Calculated properties

According to N12, Fe4ZnGa intermetallic [C2/m] (up-up-down spin configuration) has a theoretical band-gap energy of 0.00 eV.
According to LDA, InGa3N3Sb [P3m1] has a theoretical band-gap energy of 0.00 eV.
According to HSE06, Mg6Zn3HgS2Te8 [Cm] has a theoretical band-gap energy of 1.38 eV.
According to HSE06+D3, In4Ga2Se5S [P3m1] (under 2 GPa pressure) has a theoretical band-gap energy of 1.28 eV.
According to RS-DDH, C10H24P2O4 [C2/m] has a theoretical band-gap energy of 6.82 eV.
At the r²SCAN level, V3Co2 intermetallic [P4/mmm] shows a theoretical band-gap energy of 0.00 eV.
At the TM level, MgPtSi [Pnma] shows a theoretical band-gap energy of 0.00 eV. In experiments on MgPtSi (phase not stated), the band gap is 0 eV (a metal, no gap).
According to r²SCAN, Ti5Ni3 [P4/mmm] (-1.2% biaxial strain in the (001) plane) has a theoretical band-gap energy of 0.00 eV.
At the HSE06 level, CdBiAsO5 [P-1] ((001) biaxial strain, ε = +1.5%) shows a theoretical band-gap energy of 4.41 eV.
At the LAK level, CoBiS3 [C2/m] shows a theoretical band-gap energy of 0.82 eV.
At the LDA+U level, CoSi4O10 [P4/ncc] shows a theoretical band-gap energy of 0.98 eV.
According to r²SCAN, the tin mercury zinc sulfide SnHg2Zn3S6 [C2] has a theoretical band-gap energy of 0.00 eV.
At the evGW0@r2SCAN level, KSbI4 [C2/m] (under biaxial strain of +1.5% in the (100) plane, other dimensions fixed) shows a theoretical band-gap energy of 2.82 eV.
According to HISS, the vanadium platinum sulfide VPt2S6 [R-3] (opposite spins on successive (10-10) layers) (remark: doubtful: the cells may differ in a second way, such as a distortion that only some of them made, so their differences needn't come from the stated change) has a theoretical band-gap energy of 1.18 eV.
At the HSE06 level, a two-dimensional structure of ordered GeSe0.5Te0.5 (uniaxial strain of +3% parallel to the shortest primitive vector) shows a theoretical band-gap energy of 0.86 eV.
At the HSEsol level, the lanthanum lutetium bismuth antimonide La3LuBiSb3 [Amm2] shows a theoretical band-gap energy of 0.00 eV.
At the MS-B86bl level, Hf3TaS2Te5Se [Pm] ((010) biaxial strain, ε = -1.5%) shows a theoretical band-gap energy of 0.00 eV.
At the HSE06 level, the titanium scandium nitride Ti2ScN [R-3m] (in the Ti2GaN lattice) shows a theoretical band-gap energy of 0.00 eV.
According to DD-r2SCANH, the calcium magnesium zinc selenide CaMgZn2Se4 [Imm2] (remark: doubtful: a label or description may not fit the structure that was computed) has a theoretical band-gap energy of 3.18 eV.
According to LAK, SeO2 [P212121] (under 1 GPa pressure) has a theoretical band-gap energy of 4.05 eV.
At the HSE06 level, Y2FeAu intermetallic [P4/mmm] shows a theoretical band-gap energy of 0.00 eV.
According to PBEsol+DMFT, TiZr3S4Se4 [P3m1] has a theoretical band-gap energy of 0.00 eV.
At the HSEsol level, SrCuTeF [P4/nmm] shows a theoretical band-gap energy of 2.42 eV.
According to r2SCAN+D3(BJ), the barium manganese arsenide BaMnAs [P4/nmm] has a theoretical band-gap energy of 0.00 eV.
According to HSE06+D3(BJ), C26H26Cl2N2S3 [P-1] has a theoretical band-gap energy of 1.55 eV.
According to HSE06, MgHg3SeTe3 [R3m] has a theoretical band-gap energy of 0.45 eV.
According to r²SCAN, Ba2PtNi3 intermetallic [R-3m] has a theoretical band-gap energy of 0.00 eV.
At the PBEsol level, Ti4Nb4Mo4CoCu3 [P-43m] shows a theoretical band-gap energy of 0.00 eV.
According to PBE0@PBE, Rb2SiF6 [Fm-3m] has a theoretical band-gap energy of 10.37 eV.
At the PBEsol level, zinc-blende MnN [F-43m] shows a theoretical band-gap energy of 0.00 eV.
According to r2SCAN+rVV10, ordered Sn0.625Ge0.375O [P4mm] has a theoretical band-gap energy of 0.30 eV.
According to CAM-B3LYP, ZnInPS [R3m] has a theoretical band-gap energy of 4.39 eV.